crystal; symmetry; case; theory; K0 [GPa]
In2AlP2As; P3m1; on the lattice of In2GaP2As; MACE-MPA-0 (machine-learned potential); 68